Relaxed structures from a DFT study of the aqueous cleavage of the B-N bond of B(NH2)2-NHB(NH2)2 (a cluster model of boron nitride) by water (helped by H3PO4); 3 further explicit waters

They can include metastable forms and fragments. Learned potentials proposed many of the starting structures.

The reactants' complex (2 B, 20 H, 5 N, 8 O and 1 P atoms, singlet), relaxed in B3LYP-D4 in a continuum of water:
36
pbc="F F F"
N 1.436 -1.556 2.725
B 0.859 -1.304 1.478
N 1.182 -2.28 0.347
N 0.015 -0.212 1.114
B -0.188 1.079 1.686
N 0.376 1.602 2.853
N -1.097 2.002 0.875
O -3.454 0.619 0.053
O -1.487 -0.289 -1.492
P -0.657 0.602 -2.428
O -1.67 1.137 -3.597
O 0.404 -0.158 -3.195
O -0.141 1.839 -1.686
O 2.506 -0.819 -1.624
O -1.189 -2.878 -1.066
O 2.379 1.83 -0.696
H 1.241 -1.026 3.566
H 2.052 -2.348 2.886
H 1.745 -1.78 -0.398
H 1.71 -3.104 0.648
H -0.447 -0.324 0.203
H 0.181 2.548 3.167
H 1.036 1.114 3.447
H -2.056 1.599 0.779
H -1.18 2.949 1.258
H -2.776 0.227 -0.566
H -3.743 -0.116 0.614
H 0.314 -2.61 -0.145
H -2.403 1.668 -3.244
H -0.738 2.061 -0.123
H 1.752 -0.645 -2.251
H 2.631 0.062 -1.204
H -1.025 -3.345 -1.898
H -1.317 -1.919 -1.32
H 2.307 1.92 0.266
H 1.443 1.854 -1.032

The products' complex (2 B, 20 H, 5 N, 8 O and 1 P atoms, singlet), relaxed in B3LYP-D4 in a continuum of water:
36
pbc="F F F"
N 0.234 -0.197 -3.134
B -0.053 0.662 -2.04
N -1.312 0.858 -1.461
N 1.114 1.391 -1.382
B -0.304 -2.277 1.715
N -1.26 -1.89 0.458
N 1.113 -1.683 1.291
O -0.167 -3.709 1.771
O -1.105 0.95 2.796
P -0.232 1.835 1.928
O 0.414 2.897 3.005
O 0.953 1.096 1.29
O -1.007 2.655 0.9
O 0.309 4.098 -0.91
O -0.797 -1.7 2.916
O 0.796 -2.599 -1.543
H -0.52 -0.565 -3.708
H 1.106 -0.107 -3.65
H -2.164 0.473 -1.856
H -1.44 1.48 -0.659
H 0.983 2.422 -1.457
H -0.888 -2.304 -0.409
H -1.343 -0.879 0.291
H 1.393 -2.008 0.355
H 1.832 -1.979 1.958
H -0.896 -0.712 2.869
H -0.889 -4.104 2.28
H 2.03 1.148 -1.77
H 1.003 3.541 2.58
H -2.206 -2.254 0.608
H -0.351 4.461 -1.518
H -0.218 3.617 -0.207
H 1.121 1.218 -0.328
H 1.094 -0.634 1.287
H 1.001 -3.357 -2.11
H 0.657 -1.843 -2.157

An intermediate (2 B, 20 H, 5 N, 8 O and 1 P atoms, singlet), relaxed in B3LYP-D4 in a continuum of water:
36
pbc="F F F"
N -1.55 -3.638 -0.939
B -1.484 -2.391 -0.29
N -1.886 -2.143 1.034
N -0.867 -1.224 -1.063
B 0.707 -1.044 -0.92
N 1.048 -0.843 0.615
N 1.124 0.267 -1.666
O 1.439 -2.121 -1.493
O -0.032 4.042 1.567
P 0.703 2.791 0.805
O 0.454 1.622 1.759
O 2.176 3.136 0.65
O 0 2.602 -0.543
O -2.269 1.165 -0.429
O -1.955 0.666 2.308
O 3.603 1.213 -0.581
H -1.234 -3.787 -1.891
H -1.94 -4.467 -0.5
H -2.287 -2.873 1.615
H -1.92 -1.217 1.459
H -1.046 -1.356 -2.066
H 0.658 -1.593 1.196
H 0.736 0.074 1.033
H 2.125 0.491 -1.482
H 1.004 0.171 -2.679
H -1.059 1.088 2.169
H 0.045 4.875 1.075
H -1.37 -0.338 -0.812
H 1.257 -2.982 -1.092
H 2.066 -0.881 0.739
H -2.364 1.012 0.536
H -1.472 1.76 -0.487
H -2.399 1.199 2.984
H 0.6 1.119 -1.351
H 4.268 1.645 -1.138
H 3.118 1.958 -0.124

An intermediate (2 B, 20 H, 5 N, 8 O and 1 P atoms, singlet), relaxed in B3LYP-D4 in a continuum of water:
36
pbc="F F F"
N 1.602 -2.273 -1.626
B 0.74 -2.039 -0.533
N 0.331 -3.022 0.388
N 0.256 -0.617 -0.31
B 1.123 0.339 0.638
N 2.55 0.515 -0.108
N 1.272 -0.3 1.999
O 0.516 1.638 0.765
O -3.526 0.14 3.103
P -2.268 0.121 2.296
O -1.827 1.647 2.032
O -1.091 -0.499 3.173
O -2.301 -0.597 0.956
O -3.107 0.56 -1.315
O 0.486 2.925 -1.653
O -0.805 0.789 -2.707
H 1.97 -3.193 -1.848
H 1.831 -1.564 -2.313
H -0.297 -2.827 1.16
H 0.614 -3.994 0.32
H -0.692 -0.641 0.127
H 3.147 1.147 0.438
H 3.066 -0.366 -0.214
H 1.824 0.286 2.629
H -0.151 -0.454 2.713
H -0.015 2.226 -2.144
H 0.48 2.147 -0.08
H 0.111 -0.147 -1.217
H -0.96 1.707 1.529
H 2.461 0.928 -1.044
H -2.839 0.166 -0.438
H -3.491 1.422 -1.097
H -0.079 3.712 -1.683
H 1.715 -1.22 1.985
H -1.696 0.717 -2.271
H -0.948 0.621 -3.65

An intermediate (2 B, 20 H, 5 N, 8 O and 1 P atoms, singlet), relaxed in B3LYP-D4 in a continuum of water:
36
pbc="F F F"
N 1.693 -1.95 -1.535
B 0.836 -0.789 -1.506
N 1.487 0.512 -1.369
N -0.58 -0.952 -1.477
B -1.696 -0.121 -0.94
N -1.56 1.38 -1.1
N -3.068 -0.645 -1.626
O -1.986 -0.399 0.552
O 1.589 0.884 1.288
P 0.407 1.83 1.823
O -0.764 0.955 2.247
O -0.023 2.685 0.562
O 0.963 2.721 2.894
O -1.148 -2.709 1.425
O 3.574 3.468 2.782
O 1.487 -2.002 1.4
H 2.664 -1.864 -1.824
H 1.308 -2.86 -1.776
H 0.978 1.332 -1.687
H 2.452 0.562 -1.694
H -0.843 -1.934 -1.556
H -2.443 1.862 -0.917
H -1.295 1.631 -2.055
H -3.053 -0.493 -2.64
H -3.223 -1.65 -1.476
H 4.01 2.818 2.212
H 1.5 -1.036 1.56
H 1.575 0.748 0.269
H -0.174 -2.506 1.44
H -0.625 2.146 -0.128
H -1.738 -1.342 0.828
H -1.247 -3.446 0.804
H 2.626 3.18 2.803
H -3.892 -0.159 -1.256
H -1.466 0.212 1.241
H 1.672 -2.072 0.433

An intermediate (2 B, 20 H, 5 N, 8 O and 1 P atoms, singlet), relaxed in B3LYP-D4 in a continuum of water:
36
pbc="F F F"
N -0.432 3.624 0.911
B -0.704 2.237 0.795
N -1.256 1.516 1.935
N -0.315 1.504 -0.4
B -1.014 0.287 -0.95
N -0.153 -0.295 -2.18
N -2.437 0.688 -1.6
O -1.31 -0.759 -0.019
O 1.024 0.445 3.039
P 1.804 -0.383 1.917
O 0.891 -1.468 1.377
O 2.09 0.663 0.734
O 3.127 -0.809 2.472
O 1.825 -2.163 -1.064
O 4.375 -2.204 0.34
O -2.092 -3.076 -1.259
H -0.624 4.158 1.752
H 0.009 4.164 0.174
H -1.738 2.066 2.643
H -1.766 0.658 1.731
H 1.253 0.95 0.255
H 0.651 -0.848 -1.823
H -0.697 -0.943 -2.761
H -3.05 1.071 -0.872
H -2.929 -0.114 -2.012
H 3.594 -2.253 -0.248
H 0.155 0.844 2.7
H 0.031 2.127 -1.132
H -0.52 -1.012 0.522
H 0.217 0.429 -2.806
H 1.519 -3.046 -1.319
H 1.443 -2.005 -0.16
H 4.029 -1.735 1.132
H -2.355 1.407 -2.328
H -1.841 -2.255 -0.769
H -2.803 -3.471 -0.733

An intermediate (2 B, 20 H, 5 N, 8 O and 1 P atoms, singlet), relaxed in B3LYP-D4 in a continuum of water:
36
pbc="F F F"
N 2.519 -1.539 -1.566
B 1.556 -0.517 -1.382
N 2.138 0.862 -1.041
N 0.168 -0.712 -1.4
B -1.028 0.062 -0.88
N -0.91 1.579 -0.994
N -2.3 -0.438 -1.796
O -1.409 -0.279 0.504
O 1.929 1.027 1.649
P 0.822 1.947 2.155
O -0.442 1.046 2.561
O 0.32 2.837 0.939
O 1.162 2.821 3.319
O -0.483 -2.684 1.431
O -3.913 0.553 1.255
O 2.065 -1.682 1.604
H 3.507 -1.349 -1.705
H 2.253 -2.485 -1.824
H 1.616 1.639 -1.458
H 3.117 0.961 -1.328
H -0.066 -1.685 -1.597
H -1.816 2.026 -0.828
H -0.623 1.88 -1.928
H -2.174 -0.213 -2.788
H -2.447 -1.452 -1.732
H -3.009 0.238 1.01
H 1.981 -0.696 1.687
H 2.099 0.994 0.018
H 0.454 -2.367 1.507
H -0.126 2.303 0.137
H -1.164 -1.203 0.748
H -0.452 -3.412 0.793
H -3.76 1.216 1.944
H -3.173 0.006 -1.49
H -0.81 0.527 1.779
H 2.399 -1.811 0.697
